DFT results

crystal; symmetry; system; functional; result
GeMoO4; P-1; -; HSE; calculated least direct gap 1.87 eV
HgZn3S4; Pmn21; -; HSE; calculated least direct gap 2.41 eV
NaAgAl2S4; Pc; -; r2SCANh; "calculated least direct gap 4.00 eV; calculated band gap with spin-orbit coupling 3.66 eV; density 2.93 g/cm³; energy above competing phases 11 meV/atom"
Ba3Ni2O5; C2; -; r2SCAN+U; calculated least direct gap 2.00 eV
Zn2GaAsN4; I-42m; -; HSE; calculated least direct gap 2.62 eV
CO2-III; Cmce; -; HSE; calculated least direct gap 8.79 eV
BiRuO5; Cc; -; r2SCAN+rVV10; calculated least direct gap 0.41 eV
CuMgV2O6; P-1; -; r2SCAN+U; calculated least direct gap 0.84 eV
BaIr2O5; P-1; -; r2SCANh; "calculated least direct gap 0.21 eV; density 8.94 g/cm³"
YScTe3; Fddd; -; r2SCAN+rVV10; calculated least direct gap 0.45 eV
Bi2Co2O5; I-4; -; r2SCAN+U+rVV10; calculated least direct gap 2.21 eV
ScInN2; P-3m1; spin-paired calculation; r²SCAN; calculated least direct gap 0.50 eV
GaZr3N5; P2/m; -; r²SCAN; calculated least direct gap 2.13 eV
Cd5Mn2Fe8Ga6S28; P1; -; HSE; calculated least direct gap 2.26 eV
Na2W4O13; P-1; -; HSEsol; "calculated least direct gap 4.55 eV; density 6.50 g/cm³; energy above competing phases 77 meV/atom"
NiScO2; C2/m; -; HSE; calculated least direct gap 2.37 eV